Computed values

formula, space group, theory, volume [Å³ per atom]
copper magnesium nickel oxide (CuMg₃NiO₅), Cm, r2SCAN+U, 9